Task: estimate the DFT (r2SCAN) result for Ga4AlAs3Sb2 in Imm2 (at 2 GPa).
Answer: volume 24 Å³/atom

Q: What does DFT (r2SCAN) give for a sheet of NbWTe4 (+0.5% uniaxial strain in its plane, at right angles to a shortest lattice vector)?
A: The lattice constant a is 3.622 Å, the lattice constant b is 6.304 Å, the mean distance to the nearest neighbour is 2.747 Å, the height between the outermost atoms is 3.771 Å, the shortest distance from Nb to its first shell of neighbours is 2.785 Å and the longest distance from Nb to its first shell of neighbours is 2.832 Å.